Calculated properties

compound & space group & system & functional & remark & result \\
\hline
MoPt$_5$ & - & thin (010)-oriented layer, about 12 Å thick, with Ni for the outermost Pt & v2-sregTM & - & calculated energy gap 0.00 eV \\
CaPtPdGe$_2$ & I$\bar{4}$m2 & - & PBEsol & - & a 4.284 Å; c 10.08 Å; mass density 8.738 g/cc; average nearest-neighbor distance 2.647 Å; mean interatomic distance between palladium and its 4 nearest neighbouring atoms 2.489 Å \\
ordered CuIn$_{0.5}$Al$_{0.5}$Se$_2$ & I$\bar{4}$2m & - & vdW-DF-cx & doubtful: it includes the strain energy of another functional's geometry & formation enthalpy -0.48 eV atom⁻¹ \\
YScAl$_4$ & F$\bar{4}$3m & Zr$_{Sc}$ defect, 1 in 8 & LDA & - & N(E) within ~0.4 eV of E$_F$ 0.545 states/eV per atom \\
MgAu$_2$Sn(110) slab & Fm$\bar{3}$m & 9.5 Å film & HSE06 & - & vacuum work function 4.32 eV \\
VPt$_2$Se$_4$Te$_2$ & C2/m & - & PBEsol+DMFT & - & largest lasting magnetic moment of any d shell in the paramagnetic regime 2.041 μ_B; highest instantaneous on-site magnetic moment of the d electrons 2.492 μ_B \\
Hf2CSi & P63/mmc & (11-20) surface, 6.5 Å film & HSE06 & - & calculated energy gap 0.00 eV \\
MnAg$_3$S$_4$(100) slab & I$\bar{4}$2m & 14.0 Å film & TASK & - & net magnetic moment μ 0.25 μB per atom \\